BaAuZn2 in R3m was studied in r²SCAN, where its electronic density of states at the Fermi level N(EF) equals 0.49 per eV per atom.
Within r²SCAN, LaAu₅Ga₃ in Cmcm is found to have a La 5d orbital occupancy per atom of 1.9, a centroid of the occupied La 5d PDOS (EF = 0) of -2.62 eV, a La 4f orbital occupancy per atom of 0.2, a centroid of the occupied La 4f PDOS (EF = 0) of -2.06 eV, an Au 5d orbital occupancy per atom of 9.6 and a centroid of the occupied Au 5d PDOS (EF = 0) of -5.09 eV.
Within r²SCAN, SrFe₂P₄ in I4/mmm is found to have an atomic volume of 16.6 Å³/atom.
MnAsSe in Pmn21 was studied in r²SCAN, where its Se 4p orbital occupancy per atom equals 4.6 and its centroid of the occupied Se 4p PDOS (EF = 0) equals -4.05 eV.
Sr₆PtN in C2/m was studied in r²SCAN+rVV10, where its bare plasma frequency ωpl equals 2.13 eV, its rms band velocity at the Fermi level equals 3.25 ×10⁵ m/s, its figure of merit ρ0λ equals 37.8 ×10⁻¹⁶ Ω m², its minimum plasma frequency equals 1.69 eV, its max. plasma freq. equals 2.51 eV and its best-axis ρλ equals 28.9 ×10⁻¹⁶ Ω m².
Within r²SCAN+U, CaAg2NiF6 in Pmmn is found to have a ΔEf of -2.35 eV atom⁻¹.
TiNbB₂ in Amm2 was studied in r²SCAN, where its real relative permittivity (n² − k²) at 633 nm equals 5.1 and its ε″(633 nm) equals 20.
Within r²SCAN, CaPd₂Ga in R-3m is found to have a partial DOS of Ca 3d states at EF per eV and Ca atom of 0.30, a partial DOS of Pd 4d states at EF per eV and Pd atom of 0.20, a partial DOS of Ga 4s states at EF per eV and Ga atom of 0.069 and a partial DOS of Ga 4p states at EF per eV and Ga atom of 0.59.
Within HSE06, perovskite barium hafnium sulfide is found to have a calculated band gap Eg of 1.67 eV.
Within r²SCAN+U, Ba₂Cu(AsO₄)₂ in P-1 is found to have a Ba 5p orbital occupancy per atom of 5.9, a mean energy of the filled barium 5p states measured from the valence band edge of -10.53 eV, a Cu 3d orbital occupancy per atom of 9.2, a mean energy of the filled copper 3d states measured from the valence band edge of -3.39 eV, an As 4s orbital occupancy per atom of 0.5 and a mean energy of the filled arsenic 4s states measured from the valence band edge of -8.14 eV.
Ba₆N₂Te₃ in R-3c was studied in r²SCAN+rVV10, where its VB1–VB2 splitting equals 0.00 eV.
Within HSE06, Ca₂EuI₆ in C2/m is found to have a calculated minimum direct band gap of 3.13 eV and a bandgap calculated with spin–orbit coupling (SOC) of 2.87 eV.